Simulation summary

KEuAg2Te4 (P4mm) by r²SCAN+rVV10 → field gradient Vzz (K) 0.24 ×10²¹ V/m², field gradient's asymmetry (K) 0.00, quadrupole coupling size (K) 0.343 MHz, highest NQR line (K) 0.172 MHz, field gradient Vzz (Ag) 3.51 ×10²¹ V/m², field gradient's asymmetry (Ag) 0.93
Cs₂K₂TeO₅ (P4₂/mnm, no. 136) by DFT-r2SCAN → field gradient Vzz (K) 2.76 ×10²¹ V/m², field gradient's asymmetry (K) 0.70, quadrupole coupling size (K) 4.02 MHz, highest NQR line (K) 2.17 MHz, field gradient Vzz (Te) 3.96 ×10²¹ V/m², field gradient's asymmetry (Te) 0.37